| formula | space group | system | method | result |
|---|---|---|---|---|
| Cu3Au-type CrPt₃ | - | (111) face, 8.9 Å film | r²SCAN | net moment 0.85 μB/atom |
| Nb2Cr3Co | R-3m | neutral Cr-on-Co antisite, 24-atom cell | r²SCAN | density of states within about 0.4 eV of the Fermi level 1.210 states/eV per atom |
| Sc2In3GaN6 | C2/m | - | GGA-PBEsol | energy of formation -0.56 eV/atom |
| rhombohedral Cd₃Sn₃WO₁₂ | R3, #146 | neutral native O interstitial (Oᵢ), 38-atom cell | HSE | largest shift of a host atom 1.034 Å |
| IrCu3 | R-3m | - | r2SCAN+SOC | density of states within about 0.2 eV of the Fermi level 0.518 states/eV per atom |
| Y2FeC2 | C2/m | (001) surface, 5.6 Å film | HSE12s | density of states within about 0.2 eV of the Fermi level 0.433 states/eV per atom; spin polarisation near the Fermi level 49.47 %; largest spin moment on one atom 2.562 μB |
| chalcopyrite ZnSiAs₂ | - | Zn-site Mn (MnZn), 1 in 10 | r²SCAN | net spin moment of the cell 5 μB; largest spin moment on one atom 4.275 μB |
| MnP-type ZrTe | Pnma, #62 | (110) face, 5.0 Å film | v2-sregTM | density of states within about 0.2 eV of the Fermi level 1.176 states/eV per atom |
| trigonal MgCdZnSe₃ | P3m1, #156 | - | GGA-PBEsol | hole mass (harmonic mean over directions) 0.281 m_e; shear modulus (Hill average) 17.91 GPa; Young's modulus (Hill average) 48.31 GPa; elastic constant C11 81.79 GPa; elastic constant C12 40.54 GPa |
| tetragonal CaCo₄As₂ | P4₂/mnm, #136 | - | MACE-MPA-0 (machine-learned potential) | elastic constant C44 84.45 GPa; Poisson's ratio (Hill average) 0.278; longitudinal speed of sound in a polycrystal 5.692 km/s; transverse speed of sound in a polycrystal 3.154 km/s; elastic Debye temperature 434.5 K |
| tetragonal Pt₉In₂Bi | P4/mmm, #123 | neutral Pt-on-In antisite defect (PtIn), 24-atom cell, from the pure elements | GGA-PBEsol | defect formation energy 2.18 eV |
| L12 NbRu3 | Pm-3m | Zr substituting for Nb, 25% Zr | WC | density of states within about 0.4 eV of the Fermi level 1.133 states/eV per atom |
| monoclinic Mg₄CuIn | C2/c, #15 | - | r2SCAN+rVV10 | density of states within about 0.4 eV of the Fermi level 0.337 states/eV per atom |
| Y2VAsO8 | I-4m2 | (100) surface, 7.1 Å film | r²SCAN | electron affinity 3.95 eV |
| rhombohedral CdZn₄Se₄Te | R3m, #160 | - | Stillinger-Weber (force field) | volume 24.8 Å³/atom |
| tetragonal Cu₂TlInS₄ | I4̄, #82 | Tl-site Sn (SnTl), 1 in 4 | r²SCAN | lattice constant a 5.578 Å; lattice constant c 11.20 Å; mean distance from the doped site to its 4 nearest neighbours 2.562 Å; change in volume per atom 0.208 % |